We ran HSE on Br substituting for S in Pt2AgS4 [I41/amd] (1 in 16) and found that its substitution energy is 0.00 eV.

We ran r²SCAN on a neutral Cu interstitial in NiMoF6 [R-3] (32-atom cell) and found that its net spin moment of the cell is 1 μB.

We ran HSE on the In4Ag (100) surface [I4/m] (6.9-Å-thick slab) and found that its calculated band gap is 0.00 eV.

We ran MACE-MPA-0 (machine-learned potential) on the Cu4Ni2Ca (101) surface [I4/mmm] (11.3-Å-thick slab) and found that its surface energy is 1.40 J/m².

When a neutral lanthanum vacancy in Pd2LaBaAs2 [P-3m1] (24-atom cell, chemical potentials of the pure elements) is calculated with GGA-PBEsol, the formation energy is 5.58 eV.

When a neutral fluorine vacancy (2-fold site) in PdKRb2F6 [I4/m] (30-atom supercell) is calculated with HSE, the density of states within about 0.4 eV of the Fermi level is 0.193 states/eV per atom.

We ran DD-r2SCANH on beta-ZnC2O4 and found that its calculated widest gap near the Fermi level is 7.106 eV and its calculated gap between filled and empty levels is 7.106 eV.

We ran GGA-PBEsol on a zirconium substitutional on tantalum in TiSi3TaC5 [P3m1] (1 in every 4 substituted) and found that its density of states within about 0.4 eV of the Fermi level is 0.205 states/eV per atom.